Calculations on the Si(001)/SiO2 interface (model A) with Si hopping via O-Si⁴⁺-O around site 1 (θ(Si-O-Si) = 118°, 132°) with r²SCAN (VASP, on a learned potential's structure, repeats: 2x2x1) yield a formation energy relative to the atom in crystalline Si of 4.79 eV.
With r²SCAN (VASP, relaxed, k points: 4), we obtain for P at film void site 1 (neighbors Ti ×1, Ge ×2, Si ×4) in a-Ti0.50(Si,Ge)0.50/Si0.5Ge0.5 contact stack sample #14 a segregation energy from the bulk of 0.96 eV, a shift of the electron barrier of -0.015 eV and a volume added by the dopant of 11.8 Å³.